Simulation summary

formula	symmetry	system	measured	functional	result
N-Nb2O5	C2/m	-2.4% biaxial strain in the (001) plane	unstrained Nb2O5 (phase not stated): density 4.6 g/cm³ (given as specific gravity)	HSE06	a-axis lattice constant 27.97 Å; cell parameter along the b axis 3.694 Å; c lattice constant 17.66 Å; density ρ 4.683 g cm⁻³; mean NN distance 1.833 Å; shortest O–neighbor distance in the first coordination shell 1.732 Å
CdMg7O8	P3m1	-	-	MACE-MPA-0 (machine-learned potential)	volume per atom 12.7 Å³/atom
In4GaN5	I-4	biaxially strained by -1.2% in the (001) plane	-	r²SCAN+D4	elastic strain energy 2.153 meV per atom; ⟨σ∥⟩ (tension positive) -2.006 GPa
Mn3Fe3PdNi	Cmme	-	-	PBEsol	density ρ 8.703 g cm⁻³; mean NN distance 2.466 Å; a-axis lattice constant 8.005 Å; cell parameter along the b axis 8.055 Å; c lattice constant 5.889 Å
Ti4CN	Cmmm	-	-	PBEsol	N(E) within ~0.2 eV of EF 0.569 states/eV per atom
RhPt5Ni4	P4/mmm	-	-	HSE06	magnetic moment 0.79 Bohr magnetons per atom
ZnAl3AsTe4	P1	-	-	PET-OMAD-S (machine-learned potential)	minimum optical phonon frequency ω_min at the Γ point (imaginary modes negative) 45.43 cm-1
tetradymite-type Sb2SeTe2	-	-	-	SCAN+rVV10	heat of formation -0.16 eV per atom